compound  space group  case  functional  distance from H to In (the 3 nearest In) [Å]  distance from H to In (the 4th nearest In) [Å]
wurtzite InN  P63mc  H on N's site, charge +2  DFT (r2SCAN)  2.27  2.71